DFT results

When the reaction [C11H19O2]* + HfCp(NMe2)3 → NMe2* + [C11H19O2]Hf(C5H5)(NMe2)2* (HfCp(NMe2)3 = (cyclopentadienyl)tris(dimethylamido)hafnium) at a full inhibitor layer of 2,2,6,6-tetramethyl-3,5-heptanedione (enol) (bound by Hthd → C11H19O2* + ½ H2; 1.3 per nm²) on bare Cu(111) (1.48 nm² cell, gas at 10 Pa) is calculated with transition-state theory on optB88-vdW//r²SCAN+rVV10 (remark: not checked against measurements; from a constrained structure, not a true saddle; the top may be a constrained point on the way into the layer; with estimated vibrations), the log10[k(250 °C)/s⁻¹] for the adsorbed precursor state reacting is -2.2.

We ran rev-vdW-DF2 on the surface reaction NH2NH_ads → NH2N_ads + H_ads on TiN(100), N/Ti termination (remark: this method missed its lab check) and found that its forward barrier Ea,fwd, referenced to the adsorbed reactant is 1.49 eV.

When the reaction TaCl5* + Al* → TaCl4* + AlCl* on Al-terminated Al3Ta(110) is calculated with optB88-vdW//rev-vdW-DF2 (remark: this method puts whole depositions too far uphill; the program warned about an electronic state), the reaction energy at infinite separation of the adsorbed species is -0.67 eV.

When CH3 adlayer on the Ru(0001) surface (1.02 nm² of surface per periodic cell) is calculated with rev-vdW-DF2, the mean adsorption energy (per adsorbate, negative for favorable adsorption) at a surface density of 1.0 nm⁻² is -2.48 eV, the mean adsorption energy (per adsorbate, negative for favorable adsorption) at a surface density of 2.9 nm⁻² is -2.44 eV, the mean adsorption energy (per adsorbate, negative for favorable adsorption) at a surface density of 3.9 nm⁻² is -2.42 eV, the mean adsorption energy (per adsorbate, negative for favorable adsorption) at a surface density of 5.9 nm⁻² is -2.31 eV, the mean adsorption energy (per adsorbate, negative for favorable adsorption) at a surface density of 6.9 nm⁻² is -2.28 eV and the mean adsorption energy (per adsorbate, negative for favorable adsorption) at a surface density of 7.9 nm⁻² is -2.25 eV.